{"formula": "GaAlN2", "sg": "P3m1", "case": "+3% biaxial strain in the (0001) plane", "xc": "GGA-PBEsol", "mean atomic volume [Å^3/atom]": 11.4}
{"formula": "Sc2GaAlN4", "sg": "Imm2", "xc": "GGA-PBE", "remark": "doubtful: it includes the strain energy of another functional's geometry", "formation enthalpy [eV per atom]": -1.36}
{"formula": "LiTlTaP3", "sg": "Ama2", "xc": "PET-MAD-S 1.6 (machine-learned potential)", "formation enthalpy [eV per atom]": -0.19}
{"formula": "HfMoN2", "sg": "P-6", "case": "+3% uniaxial strain along [0001]", "xc": "MACE-MPA-0 (machine-learned potential)", "mean atomic volume [Å^3/atom]": 12.0}
{"formula": "GaAl4As5", "sg": "I-4", "xc": "RPBE", "orientationally averaged effective hole mass (harmonic average) [mₑ]": 0.207}
{"formula": "SnGe3Si2N8", "sg": "Pm", "case": "+3% biaxial strain in the (001) plane", "xc": "GGA-PBEsol", "longest N bond length in the first coordination shell [Å]": 2.020, "strain perpendicular to the (001) plane [%]": -2.329}
{"formula": "Zr2Nb3C2N3", "sg": "I4mm", "case": "-3% biaxial strain in the (100) plane", "xc": "GGA-PBE", "computed bandgap energy [eV]": 0.00}
{"formula": "La2Ag4MgCd", "sg": "P4/mmm", "xc": "GGA-PBEsol", "electronic density of states near the Fermi level (within about 0.2 eV) [states/eV per atom]": 0.921}
{"formula": "AuIn3", "sg": "C2/m", "xc": "r²SCAN", "computed bandgap energy [eV]": 0.00}
{"formula": "Li2ZrWO6", "sg": "R3", "xc": "r²SCAN", "remark": "doubtful: it includes the strain energy of another functional's geometry", "formation enthalpy [eV per atom]": -2.77}
{"formula": "Ti3CN2", "sg": "C2/m", "xc": "r2SCAN+D3(BJ)", "electronic density of states near the Fermi level (within about 0.4 eV) [states/eV per atom]": 0.337}
{"formula": "PdAuSn8", "sg": "C222", "case": "+2% biaxial strain in the (001) plane", "xc": "MACE-MPA-0 (machine-learned potential)", "mean atomic volume [Å^3/atom]": 25.9}
{"formula": "hcp Zn", "xc": "SCAN", "electronic density of states near the Fermi level (within about 0.2 eV) [states/eV per atom]": 0.173, "average Fermi velocity [10⁵ m/s]": 15.39}
{"formula": "Zr5HfCN5", "sg": "P3m1", "xc": "GGA-PBEsol", "electronic density of states near the Fermi level (within about 0.4 eV) [states/eV per atom]": 0.297}
{"formula": "cubic perovskite KZnF3", "sg": "Pm-3m", "case": "-2.4% uniaxial strain along [001], other dimensions held", "xc": "r²SCAN", "computed smallest valence-to-conduction band gap at the same k-point [eV]": 6.818}
{"formula": "GePH6F", "case": "isolated sheet", "xc": "HSE06@PBE", "remark": "doubtful", "EA [eV]": 2.67}